First-principles data

## ordered AlP0.5As0.5 (space group F-43m, No. 216)
PBEsol results
theoretical density: 3.057 g/cm3
mean nearest-neighbour distance: 2.399 Å
lattice parameter along the a axis: 11.16 Å

## silver phosphide (Ag3P) (space group Pmm2, No. 25)
r2SCAN results
theoretical density: 8.613 g/cm3
mean nearest-neighbour distance: 2.801 Å
lattice parameter along the a axis: 2.895 Å
unit cell dimension b: 4.620 Å
unit-cell parameter c: 5.111 Å
average nearest-neighbor distance at the 12-coordinate P site: 2.891 Å

## Hf-Co-Cu compound Hf2CoCu (space group P4/mmm, No. 123)
PBEsol results
theoretical density: 12.75 g/cm3
mean nearest-neighbour distance: 2.727 Å
lattice parameter along the a axis: 4.465 Å
unit-cell parameter c: 3.131 Å
average nearest-neighbor distance at the 8-coordinate Hf site: 2.727 Å

## Cu3Au-type Ag3Au
PBEsol results
theoretical density: 12.94 g/cm3
mean nearest-neighbour distance: 2.869 Å
lattice parameter along the a axis: 4.058 Å
average nearest-neighbor distance at the 12-coordinate Ag site: 2.869 Å